When FeF2 (P42/mnm) is measured, the refractive index is 1.518 (at 589 nm, in the basal plane). At the HSE06 with independent particles, at long wavelengths level, rutile FeF₂ (wavelength: 193) shows a HSE06 independent-particle refractive index in the long-wavelength limit of 1.51 and a long-wavelength birefringence in the independent-particle approximation with HSE06 bands of 0.002.
At the r2SCAN meta-GGA level, BaMg2Sb2 (space group P-3m1) shows an enthalpy of formation of -0.97 eV/atom.
According to r2SCAN meta-GGA, RuZn₅ (space group Immm, orthorhombic) has a net spin moment of 0.00 μB/atom.
According to r2SCAN+rVV10, Rb₂AgAs (space group Cmcm, orthorhombic) has an enthalpy of formation of -0.46 eV/atom.
According to r2SCAN+rVV10, a (103̄)-oriented surface of PrY₃S₆ (space group P2₁/m, monoclinic) has a surface energy σ of 0.91 J m⁻².
At the Boltzmann equation in r2SCAN+U level, Co₂V₂O₇ (space group P2₁/c, monoclinic) (remark: without scattering by spins) shows a r2SCAN+U Boltzmann-transport phonon thermal conductivity anisotropy factor (highest/lowest direction) at T = 300 K of 1.22, a lattice thermal conductivity along the least conductive direction at 300 K (r2SCAN+U) of 5.00 W/mK and a directionally averaged κL at 300 K (BTE, r2SCAN+U) of 5.64 W/mK.
According to HSE06 hybrid DFT, Cu2CdSiTeS3 (space group Cm) has a calculated Eg^dir of 1.83 eV.
At the r2SCAN, with independent particles level, Nb3P (space group I-4) shows a k (film, λ = 365 nm) of 3.07 and a film RI at 365 nm of 2.68.
At the r2SCAN meta-GGA level, B33 HfPt shows a K0 of 190 GPa.
Experimentally, BiO(IO3) (Pca21) has an optical gap of 3.13 eV (orthorhombic, powder, indirect, Tauc plot, UV-vis diffuse reflectance). At the DD-r2SCANH with spin-orbit coupling level, BiO(IO3) (space group Pca21) shows a calculated Eg of 3.89 eV.
At the rev-vdW-DF2 level, LaGeBi (space group Cmcm, orthorhombic) shows a calculated density of 8.23 g/cm³, a decomposition energy ΔEd (compound minus competing phases) of -5 meV atom⁻¹ and a DOS at the Fermi level of 0.33 per eV per atom.
At the HSE06 hybrid DFT level, PX-phase PbTiO₃ shows a net spin moment of 0.00 μB/atom.